{"compound": "amorphous HfO2 with 6.7×10¹⁴ OH/cm²", "system": "reaction [C6H6N]* + GaCl3 → Cl* + [C6H6N]GaCl2 at a full inhibitor layer of aniline (bound by aniline + OH* → C6H6N* + H2O; 4.2 per nm²), less one molecule per cell,, 1.19 nm² cell", "method": "r2SCAN+rVV10", "remark": "not checked against measurements; in the adsorbed product the ligand only bridges to the surface; one patch of a glass that a learned potential made", "ΔEr for forming the adsorbed products from the non-interacting reactants [eV]": -1.02}